Computed values

## Mg2NiCu5 [P4/mmm]
r2SCAN meta-GGA results
unscreened plasma frequency: 6.81 eV
root-mean-square Fermi velocity: 7.97 ×10⁵ m/s
figure of merit ρ0λ: 8.72 ×10⁻¹⁶ Ω m²
minimum unscreened plasma frequency: 6.80 eV
highest plasma frequency ωp in any direction: 6.85 eV
resistivity–mean free path product along the best axis: 8.46 ×10⁻¹⁶ Ω m²

## tetragonal Ir4PtAl5 [P4/mmm]
r2SCAN meta-GGA results
unscreened plasma frequency: 4.74 eV
root-mean-square Fermi velocity: 8.38 ×10⁵ m/s
figure of merit ρ0λ: 21.4 ×10⁻¹⁶ Ω m²
minimum unscreened plasma frequency: 4.27 eV
highest plasma frequency ωp in any direction: 5.57 eV
resistivity–mean free path product along the best axis: 16.6 ×10⁻¹⁶ Ω m²

## rhombohedral La8Ir3 [R-3]
r2SCAN meta-GGA results
unscreened plasma frequency: 1.81 eV
root-mean-square Fermi velocity: 1.91 ×10⁵ m/s
figure of merit ρ0λ: 31.7 ×10⁻¹⁶ Ω m²
minimum unscreened plasma frequency: 1.75 eV
highest plasma frequency ωp in any direction: 1.84 eV
resistivity–mean free path product along the best axis: 31.2 ×10⁻¹⁶ Ω m²

## tetragonal BaPt2GaGe [P4/nmm]
r2SCAN meta-GGA results
unscreened plasma frequency: 4.30 eV
root-mean-square Fermi velocity: 4.91 ×10⁵ m/s
figure of merit ρ0λ: 13.6 ×10⁻¹⁶ Ω m²
minimum unscreened plasma frequency: 2.91 eV
highest plasma frequency ωp in any direction: 4.85 eV
resistivity–mean free path product along the best axis: 10.7 ×10⁻¹⁶ Ω m²

## orthorhombic Y6PtZn5 [Cmmm]
r2SCAN meta-GGA results
unscreened plasma frequency: 3.19 eV
root-mean-square Fermi velocity: 3.52 ×10⁵ m/s
figure of merit ρ0λ: 18.3 ×10⁻¹⁶ Ω m²
minimum unscreened plasma frequency: 2.84 eV
highest plasma frequency ωp in any direction: 3.70 eV
resistivity–mean free path product along the best axis: 14.2 ×10⁻¹⁶ Ω m²

## BaRh2As2 [C2/c]
r2SCAN meta-GGA results
unscreened plasma frequency: 2.42 eV
root-mean-square Fermi velocity: 3.40 ×10⁵ m/s
figure of merit ρ0λ: 30.4 ×10⁻¹⁶ Ω m²
minimum unscreened plasma frequency: 2.13 eV
highest plasma frequency ωp in any direction: 2.69 eV
resistivity–mean free path product along the best axis: 25.5 ×10⁻¹⁶ Ω m²

## monoclinic BaSr4Ir [C2/c]
r2SCAN meta-GGA results
unscreened plasma frequency: 1.75 eV
root-mean-square Fermi velocity: 3.21 ×10⁵ m/s
figure of merit ρ0λ: 55.0 ×10⁻¹⁶ Ω m²
minimum unscreened plasma frequency: 1.34 eV
highest plasma frequency ωp in any direction: 1.94 eV
resistivity–mean free path product along the best axis: 45.2 ×10⁻¹⁶ Ω m²

## orthorhombic Lu2Co3Ga9 [Cmcm]
r2SCAN meta-GGA results
unscreened plasma frequency: 3.02 eV
root-mean-square Fermi velocity: 3.98 ×10⁵ m/s
figure of merit ρ0λ: 23.1 ×10⁻¹⁶ Ω m²
minimum unscreened plasma frequency: 2.30 eV
highest plasma frequency ωp in any direction: 3.41 eV
resistivity–mean free path product along the best axis: 18.7 ×10⁻¹⁶ Ω m²

## hexagonal HfNiCuAl [P-6m2]
r2SCAN meta-GGA results
unscreened plasma frequency: 3.49 eV
root-mean-square Fermi velocity: 3.25 ×10⁵ m/s
figure of merit ρ0λ: 15.0 ×10⁻¹⁶ Ω m²
minimum unscreened plasma frequency: 2.03 eV
highest plasma frequency ωp in any direction: 4.03 eV
resistivity–mean free path product along the best axis: 12.0 ×10⁻¹⁶ Ω m²

## Mg3RhIr2In3 [P-62m]
r2SCAN meta-GGA results
unscreened plasma frequency: 5.26 eV
root-mean-square Fermi velocity: 7.12 ×10⁵ m/s
figure of merit ρ0λ: 13.3 ×10⁻¹⁶ Ω m²
minimum unscreened plasma frequency: 3.82 eV
highest plasma frequency ωp in any direction: 5.85 eV
resistivity–mean free path product along the best axis: 11.3 ×10⁻¹⁶ Ω m²

## BaCu2Al9 [I41/amd]
r2SCAN meta-GGA results
unscreened plasma frequency: 4.43 eV
root-mean-square Fermi velocity: 6.24 ×10⁵ m/s
figure of merit ρ0λ: 16.9 ×10⁻¹⁶ Ω m²
minimum unscreened plasma frequency: 3.92 eV
highest plasma frequency ωp in any direction: 5.31 eV
resistivity–mean free path product along the best axis: 12.5 ×10⁻¹⁶ Ω m²

## Mg6Ir2Au [P-3m1]
r2SCAN meta-GGA results
unscreened plasma frequency: 4.74 eV
root-mean-square Fermi velocity: 6.01 ×10⁵ m/s
figure of merit ρ0λ: 15.0 ×10⁻¹⁶ Ω m²
minimum unscreened plasma frequency: 4.33 eV
highest plasma frequency ωp in any direction: 4.93 eV
resistivity–mean free path product along the best axis: 14.4 ×10⁻¹⁶ Ω m²

## tetragonal Ru2GaB2 [I4/mmm]
r2SCAN meta-GGA results
unscreened plasma frequency: 4.78 eV
root-mean-square Fermi velocity: 5.00 ×10⁵ m/s
figure of merit ρ0λ: 12.2 ×10⁻¹⁶ Ω m²
minimum unscreened plasma frequency: 1.53 eV
highest plasma frequency ωp in any direction: 5.75 eV
resistivity–mean free path product along the best axis: 8.89 ×10⁻¹⁶ Ω m²

## rhombohedral Ag3TeSe [R32]
r2SCAN meta-GGA results
unscreened plasma frequency: 0.67 eV
root-mean-square Fermi velocity: 1.64 ×10⁵ m/s
figure of merit ρ0λ: 206 ×10⁻¹⁶ Ω m²
minimum unscreened plasma frequency: 0.48 eV
highest plasma frequency ωp in any direction: 0.94 eV
resistivity–mean free path product along the best axis: 123 ×10⁻¹⁶ Ω m²

## orthorhombic La2Ag3In [Fmmm]
r2SCAN meta-GGA results
unscreened plasma frequency: 3.40 eV
root-mean-square Fermi velocity: 3.87 ×10⁵ m/s
figure of merit ρ0λ: 18.1 ×10⁻¹⁶ Ω m²
minimum unscreened plasma frequency: 3.30 eV
highest plasma frequency ωp in any direction: 3.48 eV
resistivity–mean free path product along the best axis: 17.6 ×10⁻¹⁶ Ω m²

## SrCu5Al7 [Imm2]
r2SCAN meta-GGA results
unscreened plasma frequency: 5.05 eV
root-mean-square Fermi velocity: 7.94 ×10⁵ m/s
figure of merit ρ0λ: 15.9 ×10⁻¹⁶ Ω m²
minimum unscreened plasma frequency: 4.67 eV
highest plasma frequency ωp in any direction: 5.66 eV
resistivity–mean free path product along the best axis: 13.0 ×10⁻¹⁶ Ω m²

## monoclinic Nb2SiTe4 [P2/m]
r2SCAN+rVV10 results
unscreened plasma frequency: 1.76 eV
root-mean-square Fermi velocity: 3.40 ×10⁵ m/s
figure of merit ρ0λ: 62.9 ×10⁻¹⁶ Ω m²
minimum unscreened plasma frequency: 0.41 eV
highest plasma frequency ωp in any direction: 2.16 eV
resistivity–mean free path product along the best axis: 37.7 ×10⁻¹⁶ Ω m²

## tetragonal GdPd2O4 [I4_1/a]
r2SCAN meta-GGA results
unscreened plasma frequency: 2.50 eV
root-mean-square Fermi velocity: 2.45 ×10⁵ m/s
figure of merit ρ0λ: 25.5 ×10⁻¹⁶ Ω m²
minimum unscreened plasma frequency: 0.42 eV
highest plasma frequency ωp in any direction: 3.05 eV
resistivity–mean free path product along the best axis: 17.4 ×10⁻¹⁶ Ω m²

## orthorhombic CaBi2IrO8 [Cmmm]
r2SCAN meta-GGA results
unscreened plasma frequency: 0.78 eV
root-mean-square Fermi velocity: 2.02 ×10⁵ m/s
figure of merit ρ0λ: 181 ×10⁻¹⁶ Ω m²
minimum unscreened plasma frequency: 0.70 eV
highest plasma frequency ωp in any direction: 0.88 eV
resistivity–mean free path product along the best axis: 172 ×10⁻¹⁶ Ω m²

## cubic Y12Ru6Bi [Im-3]
r2SCAN meta-GGA results
unscreened plasma frequency: 1.79 eV
root-mean-square Fermi velocity: 2.01 ×10⁵ m/s
figure of merit ρ0λ: 35.3 ×10⁻¹⁶ Ω m²
spin polarisation of the current: 39 %

## tetragonal HfRhIrIn [I-4m2]
r2SCAN meta-GGA results
unscreened plasma frequency: 4.95 eV
root-mean-square Fermi velocity: 8.24 ×10⁵ m/s
figure of merit ρ0λ: 16.8 ×10⁻¹⁶ Ω m²
minimum unscreened plasma frequency: 1.91 eV
highest plasma frequency ωp in any direction: 8.14 eV
resistivity–mean free path product along the best axis: 6.29 ×10⁻¹⁶ Ω m²

## monoclinic LaYScTe3 [P2_1/m]
r2SCAN+rVV10 results
unscreened plasma frequency: 1.83 eV
root-mean-square Fermi velocity: 2.98 ×10⁵ m/s
figure of merit ρ0λ: 48.2 ×10⁻¹⁶ Ω m²
minimum unscreened plasma frequency: 1.32 eV
highest plasma frequency ωp in any direction: 2.20 eV
resistivity–mean free path product along the best axis: 32.5 ×10⁻¹⁶ Ω m²

## tetragonal NiPd4Cu [P4/mmm]
r2SCAN meta-GGA results
unscreened plasma frequency: 6.24 eV
root-mean-square Fermi velocity: 5.62 ×10⁵ m/s
figure of merit ρ0λ: 8.48 ×10⁻¹⁶ Ω m²
minimum unscreened plasma frequency: 5.63 eV
highest plasma frequency ωp in any direction: 6.53 eV
resistivity–mean free path product along the best axis: 7.43 ×10⁻¹⁶ Ω m²

## monoclinic NaZr2F8 [C2/m]
r2SCAN meta-GGA results
unscreened plasma frequency: 1.10 eV
root-mean-square Fermi velocity: 1.31 ×10⁵ m/s
figure of merit ρ0λ: 56.9 ×10⁻¹⁶ Ω m²
minimum unscreened plasma frequency: 0.25 eV
highest plasma frequency ωp in any direction: 1.58 eV
resistivity–mean free path product along the best axis: 28.9 ×10⁻¹⁶ Ω m²